[PET-MAD-S 1.6 (machine-learned potential)] C1 Ti1 V1 (P3m1, No. 156), 1/1 superlattice: formation energy = -0.69 eV atom⁻¹
[HSE] CaGeF6 (Fm-3m), at 4 GPa: calculated band-gap energy = 9.13 eV